Simulation summary

r2SCAN+rVV10 gives LaCrCl3F3 (space group Fmm2, No. 42) a formation energy of -2.9 eV per atom.
MACE-MPA-0 (machine-learned potential) gives MoP (space group Pnma, No. 62) a formation energy of -0.6 eV per atom.
r2SCAN predicts that Sc8Te (space group P-62m) has a formation energy of -0.3 eV per atom.
PET-MAD-S 1.6 (machine-learned potential) gives Ta2MoN3 (space group Pmc2_1, No. 26) a formation energy of -1.0 eV per atom.
r2SCAN gives Zr4NiAg (space group P4/mcc, No. 124) a formation energy of -0.2 eV per atom.
PET-OMat-S (machine-learned potential) gives Ag7Cu2 (space group R-3, No. 148) a formation energy of 0.1 eV per atom.
PBEsol gives TiWCoPtSi4 (space group Cm, No. 8) a formation energy of -0.5 eV per atom.
vdW-DF-cx gives SrZnO2 (space group Pna2_1, No. 33) (remark: doubtful: it includes the strain energy of another functional's geometry) a formation energy of -2.2 eV per atom.
BLYP predicts that La4YCu5 (space group P4/mmm, No. 123) (remark: doubtful: it includes the strain energy of another functional's geometry) has a formation energy of -0.2 eV per atom.
vdW-DF3-opt1 predicts that SnGe4C2Si (space group I-4) (remark: doubtful: it includes the strain energy of another functional's geometry) has a formation energy of 0.5 eV per atom.
r2SCAN gives ZrTi4Mn (space group C2/m) a formation energy of 0.0 eV per atom.
r2SCAN predicts that CuSbTe (space group Pnma, No. 62) has a formation energy of -0.1 eV per atom.
LDA gives LaAlTaNbO8 (space group P2) (remark: doubtful: it includes the strain energy of another functional's geometry) a formation energy of -3.3 eV per atom.
r2SCAN+SOC predicts that AuAg6In2 (space group C2/m, No. 12) has a formation energy of -0.1 eV per atom.
PBEsol gives NaSmSe2 (space group R-3m, No. 166) a formation energy of -1.5 eV per atom.
r2SCAN+D3(BJ) gives Hg3In2GaTe3I3 (space group P31m) a formation energy of -0.5 eV per atom.